rev-vdW-DF2 gives Al(CH3)2Cl(ad) → Al(CH3)2(ad) + Cl(ad) on Al/Co-terminated CoAl(110) precovered with CO at 6.6 × 10¹⁴ cm⁻² (0.91 nm² cell) a TS Al···Cl distance (bond cleavage) of 3.42 Å, a ν_imag of the transition state (magnitude, slab frozen) of 63 cm^-1, a Bader charge on the adsorbate in the transition state (net) of 0.18 e and a zero-point energy correction to the forward activation energy of -0.01 eV.
transition-state theory on RPBE//r2SCAN+rVV10 predicts that the reaction CH3* + H* → CH4(g) (recombinative desorption) at two top atoms that face each other across a trough (In-CH3 and P-H) on otherwise clean InP(110) surface (1.47 nm² cell) (remark: r2SCAN+rVV10 missed its lab check on barriers) has a log10 of k in 1/s for the activated step at a temperature of 400 °C of 4.0, a log10 of k in 1/s for the activated step at a temperature of 550 °C of 5.5 and a log10 of k in 1/s for the activated step at a temperature of 700 °C of 6.5.
PBEsol on HSE06 geometries predicts that a La-for-Zr substitution neighboring a La-for-Zr substitution in baddeleyite (ZrO2) (charge -1, spin 1/2, about C1 symmetry, nucleus: Zr with 7 O at 2.05 to 2.27 Å, 2.18 Å from the atom with the most spin) (remark: this charge is never the stable one; the isotropic part is numerically unsure by about 3 MHz; the isotropic part lacks core polarization) has an a_iso(⁹¹Zr) of 7.85 MHz.
rev-vdW-DF2 predicts that the band of the antisymmetric C-H stretch of CH3 bonded to N (the highest in wavenumber of 3 such; 3 modes per cell) at the reacting site after the step Si-H* + Hf(NMe2)4 → Si-Hf(NMe2)3* + HNMe2 on 4H-SiC(0001):H (1 H per top Si) (1.0 nm² cell) (remark: the product may have lower forms) has an intensity-weighted band centre (harmonic) of 3035 cm^-1.
GGA-PBEsol predicts that randomly distributed substitutional Hf on Rh sites in Rh (space group Fm-3m, no. 225) (2.9 per 100 lattice sites) has a N(E_F) of 1.2 states/(eV atom).
r2SCAN molecular dynamics predicts that the recoil ejection of O from the surface of monolayer of MoS2, then modified (S replaced by 2 O: 2.9 per nm²) (kick along the outward normal to the O atom, which has 1 O-Mo bond to the surface and is outermost, 1.40 nm² cell at 0 K, one trajectory after a recoil of 7.327 eV) has a maximum attractive force on the departing O atom of 6.63 eV/Å, a displacement of O along the outward surface normal at the maximum restoring force of 0.36 Å, an ejection angle from the surface normal as the O clears the surface of 35 °, a tangential kinetic energy of the oxygen atom as it breaks free of the surface of 0.17 eV, a slab KE as O clears the surface of 0.17 eV and a maximum atomic displacement in the slab as the O atom clears the surface of 0.33 Å.
PBE0-D3(BJ)//ωB97X-D3(BJ) gives Al(NH2)Cl2 + NH3 → Al(NH2)2Cl + HCl (gas-phase protonolysis) a molar reaction enthalpy Δ_rH at T = 298 K of 67.6 kJ/mol.
r2SCAN meta-GGA gives an O atom (bonded to 2 In and 1 Ga; 2.93 Å from the defect) at an O vacancy (charge +2; the missing O was bonded to 2 In and 1 Zn; nearest metals Zn at 2.2 Å, In at 2.6 Å, In at 2.6 Å, Zn at 2.9 Å and In at 3.1 Å) in In-Ga-Zn oxide (amorphous, 3:1:2 metal atomic ratio) (remark: not checked against measurements; a learned potential made the glass; without the cell's charged background, about 0.2 eV higher per unit of positive charge; with the core hole its sign may differ) an initial-state O 1s core-level binding energy shift relative to the O average in the defect-free film of -0.30 eV and an initial-state O 1s core-level binding energy shift relative to the same atom in the defect-free structure of 0.37 eV.